Calculated properties

compound & method & remark & result \\
\hline
Sb(0001) on TaN(10−11) (ε-TaN structure) & r2SCAN+rVV10 & - & W$_{sep}$ 1.15 J m-2; metal–substrate work of adhesion W$_a$ (not exceeding 2σ_metal) 0.601 J m-2; contact angle (CA) 0 deg; equilibrium interface separation d$_{eq}$ 2.00 Å \\
B32 LiGa(110) grown on fcc Cu(110), coincidence cell 2 & r2SCAN+rVV10 & - & W$_{sep}$ 2.61 J m-2; d$_{min}$ (film–substrate) 2.48 Å; ΔΦ (film relative to the substrate) -0.466 eV \\
hexagonal MnBi(10$\bar{1}$1) grown on hexagonal Ru(10$\bar{1}$0) & r2SCAN+rVV10 & - & W$_{sep}$ 3.66 J m-2; d$_{min}$ (film–substrate) 2.42 Å; ΔΦ (film relative to the substrate) -1.35 eV \\
cubic LaTe(100) grown on B1 NdTe(100) & r2SCAN+rVV10 & - & W$_{sep}$ 1.15 J m-2; d$_{min}$ (film–substrate) 3.17 Å; ΔΦ (film relative to the substrate) -0.110 eV \\
TaN(11$\bar{2}$0) (P$\bar{6}$m2) grown on zinc-blende BN(110) & r2SCAN+rVV10 & this method failed a lab check: work of separation & W$_{sep}$ 2.15 J m-2 \\
P42/mnm MoO2(101) on F-43m AlP(110) & r2SCAN+rVV10 & this method failed a lab check: work of separation & W$_{sep}$ 1.48 J m-2 \\
P63/mmc Ti(0001) on Fm-3m BaF2(111) & r2SCAN+rVV10 & this method failed a lab check: work of separation & W$_{sep}$ 1.02 J m-2 \\
tetragonal Ta$_5$Si$_3$(110) grown on rhombohedral RbLaSe$_2$(10$\bar{1}$1) & r2SCAN+rVV10 & this method failed a lab check: work of separation & W$_{sep}$ 1.26 J m-2 \\
face-centered cubic Al(100) grown on cubic CsPbCl$_3$(100), coincidence cell 3 & r2SCAN+rVV10 & this method failed a lab check: work of separation & W$_{sep}$ 0.396 J m-2 \\
inverse perovskite Ti$_3$InN(100) grown on cubic AlAs(110) & r2SCAN+rVV10 & this method failed a lab check: work of separation & W$_{sep}$ 1.96 J m-2 \\
high-temperature hexagonal BaAl$_2$O$_4$(0001) grown on cubic KCl(100) & r2SCAN+rVV10 & - & W$_{sep}$ 0.824 J m-2; d$_{min}$ (film–substrate) 2.36 Å; interface dipole 0.861 eV \\
tetragonal Ni$_2$B(211) grown on orthorhombic Mo$_2$C(111) & r2SCAN+rVV10 & - & W$_{sep}$ 4.68 J m-2; d$_{min}$ (film–substrate) 1.92 Å; ΔΦ (film relative to the substrate) 1.19 eV \\
Ia-3 La2O3(110) on Fd-3m Ge(110) & r2SCAN+rVV10 & - & W$_{sep}$ 1.40 J m-2; d$_{min}$ (film–substrate) 1.85 Å; interface dipole -2.38 eV \\
orthorhombic Bi$_2$GeO$_5$(100) grown on M'-type GdTaO$_4$(001) & r2SCAN+rVV10 & - & W$_{sep}$ 1.94 J m-2; d$_{min}$ (film–substrate) 2.16 Å; interface dipole -0.626 eV \\
body-centered cubic Na(110) grown on hexagonal AuSn(10$\bar{1}$1), coincidence cell 2 & r2SCAN+rVV10 & - & W$_{sep}$ 1.48 J m-2; d$_{min}$ (film–substrate) 2.94 Å; ΔΦ (film relative to the substrate) -1.75 eV \\
Fm-3m NbN(100) on R-3m CuFeO2(01-12) & r2SCAN+rVV10 & this method failed a lab check: work of separation & W$_{sep}$ 2.17 J m-2 \\